{"formula": "Si-site Mn at the (111) twin boundary in NiSi (MnP structure type)", "case": "Si-site substitution at the site of greatest compression, GB area per solute 1.14 nm²", "xc": "DFT (r2SCAN)", "remark": "not checked against measurements", "impurity segregation energy with respect to a substitutional lattice site in bulk NiSi (negative if bound) [eV]": 0.12}